Calculated properties

KFeMo2O8 (P-3m1) was studied in r2SCAN+U, where its volume per atom equals 16.5 Å³/atom.

Within DFT-r2SCAN, Lu3Cu3Sb4 (I-43d) is found to have a volume per atom of 21.1 Å³/atom.

MgB2C2 (P-3m1) was studied in r2SCANh, where its volume per atom equals 7.3 Å³/atom.

Gd4CO4 (R-3m) was studied in DFT-r2SCAN, where its volume per atom equals 15.1 Å³/atom.